Calculations on P21/m HfTe3(10-1) on F-43m BN(110) with r²SCAN+rVV10 (remark: this method failed a lab check: work of separation) yield an interfacial work of separation of 0.384 J/m2.